{"compound": "Zr₀.₈Al₀.₂O₁.₉–4H-SiC interface", "method": "r2SCAN with hybrid band edges", "remark": "a learned potential made the glass; this method failed a lab check: barrier for electrons", "electron tunneling barrier [eV]": 0.534}
{"compound": "P63/mmc Re(0001) on R-3m B(10-11)", "method": "r2SCAN+rVV10 with HSE06 band edges", "remark": "this method failed a lab check: a barrier's change between two metals on one substrate", "Schottky barrier Φn [eV]": 1.33, "Schottky barrier Φp [eV]": 0.722}
{"compound": "Fm-3m Cu(111) on Ibam SiSe2(100), fit 4", "method": "r2SCAN+rVV10 with HSE06 band edges", "remark": "this method failed a lab check: a barrier's change between two metals on one substrate", "Schottky barrier Φn [eV]": 0.517, "Schottky barrier Φp [eV]": 2.14}
{"compound": "Zr3Si2 on Si(001)", "method": "r2SCAN with HSE06 band edges", "Schottky barrier Φn [eV]": 0.184, "Schottky barrier Φp [eV]": 0.935}